With r²SCAN+rVV10, we obtain for C28H20Fe2N4O20Sr (P-1) a net magnetic moment μ of 0.00 μB per atom.
With r²SCAN+rVV10, we obtain for monoclinic TiU2Tl2Se6 (C2/m, #12) a net magnetic moment μ of 0.55 μB per atom.
With DFT-r2SCAN, we obtain for hexagonal Co3ScGe2 (P6/mmm, #191) a net magnetic moment μ of 0.00 μB per atom.
Calculations on CaFe2P2 (I4/mmm) with DFT-r2SCAN yield a net magnetic moment μ of 0.00 μB per atom.
With DFT-r2SCAN, we obtain for tetragonal Rh2NiV (P4/mmm, #123) a net magnetic moment μ of 0.17 μB per atom.
With DFT-r2SCAN, we obtain for L21 AlMnCu2 a net magnetic moment μ of 0.94 μB per atom. Measurements on it find a saturation moment per atom of 1.03 μB (Heusler, 0 K).
With r²SCAN+U+rVV10, we obtain for monoclinic CrNa3Rb3Br8 (C2/m, #12) a net magnetic moment μ of 0.27 μB per atom.
Calculations on monoclinic Zr2FeAgF11 (C2/m, #12) with r²SCAN+U yield a net magnetic moment μ of 0.00 μB per atom.
Calculations on MnTaO4 (P-1) with r²SCAN+U yield a net magnetic moment μ of 0.00 μB per atom.
Calculations on tetragonal Ni2TlSe2 (I4/mmm, #139) with DFT-r2SCAN yield a net magnetic moment μ of 0.00 μB per atom.
Calculations on rhodonite (MnSiO3) (P-1) with r²SCAN+U yield a net magnetic moment μ of 0.20 μB per atom.
Calculations on tetragonal SnTiCu2 (P4/mmm, #123) with DFT-r2SCAN yield a net magnetic moment μ of 0.00 μB per atom.
Calculations on tetragonal UNF (P4/nmm, #129) with DFT-r2SCAN yield a net magnetic moment μ of 0.00 μB per atom.
Calculations on orthorhombic FeZr3 (Pnma, #62) with DFT-r2SCAN yield a net magnetic moment μ of 0.00 μB per atom.
With DFT-r2SCAN, we obtain for tetragonal Fe3AsN (I4/mcm, #140) a net magnetic moment μ of 0.00 μB per atom.
With DFT-r2SCAN, we obtain for HfMnAl5 (P4/mmm) a net magnetic moment μ of 0.00 μB per atom.